DFT results

Calculations on potassium tetrabromoplatinate in P4/mmm, no. 123 with PBEsol yield a theoretical band gap of 1.39 eV.

Calculations on ordered IrRhZnAl0.25In0.75 in P-43m, no. 215 with PBEsol yield a formation energy of -0.34 eV/atom.

With MACE-MPA-0 (machine-learned potential), we obtain for ordered Mg0.5Hg0.25Zn0.25S in I-42m, no. 121 an elastic constant C44 of 30.56 GPa, a Poisson's ratio (Hill average) of 0.338, a longitudinal speed of sound in a polycrystal of 4.661 km/s, a transverse speed of sound in a polycrystal of 2.306 km/s and an elastic Debye temperature of 269.9 K.

Calculations on Ga3NAsSb in Cm, no. 8 with PBEsol yield a lowest optical phonon at the zone centre (negative if imaginary) of 52.85 cm⁻¹.

Calculations on the (010) surface of MgZn4Se4Te in Cm (8.2 Å film) with HSE06 yield a theoretical smallest direct gap of 2.963 eV.

Calculations on Mn2Co3Ni3 in P4mm with HSE06 (remark: doubtful: the cell isn't fully relaxed) yield a formation energy of -0.22 eV/atom.

With PBEsol, we obtain for Sc3InO2 in Pmmn, no. 59 a density of states within about 0.4 eV of the Fermi level of 0.393 states/eV per atom.

With PBEsol+DMFT, we obtain for a tin dopant on a magnesium site (Sn_Mg) in Mg3RhPd2Ga3 in P-62m, no. 189 (1 in 9) a largest lasting moment of a d shell in the paramagnet of 0.070 μB and a largest instantaneous moment of a d shell of 1.134 μB.

Calculations on a neutral oxygen vacancy (V_O) (4-fold site) in ordered Ba0.5Sr0.5Al2O4 in P-31m, no. 162 (42-atom cell, from the pure elements) with r2SCAN yield a formation energy of 6.68 eV.

Calculations on the HfTeH2(11-20) surface in R3m, no. 160 (8.9 Å film) with sX-LDA yield an electron affinity of 4.10 eV.

Calculations on an aluminum dopant on a tin site (Al_Sn) in SnGe6 in P-1, no. 2 (1 in 4) with LDA yield a theoretical gap between filled and empty levels of 0.000 eV.

Calculations on Al substituting for Ga in Ga2Ti2O7 in P21/c (1 in 8) with MACE-MPA-0 (machine-learned potential) yield a substitution energy of -2.81 eV.

With HSEsol+SOC, we obtain for a sheet of TiSn3S3Se5 in Pm (2 layers) a theoretical band gap of 0.62 eV.

With PBEsol, we obtain for the Ta2Ru3IrAl2(110) surface in P4mm, no. 99 (4.3 Å film) a surface energy of 2.40 J/m2.

Calculations on Hf3Cu4Ge2 in P-62m, no. 189 with PBEsol yield a volume of 15.1 Å³/atom.

With HSE06, we obtain for Fe3Co2Ni3 in P4mm, no. 99 a theoretical band gap of 0.00 eV.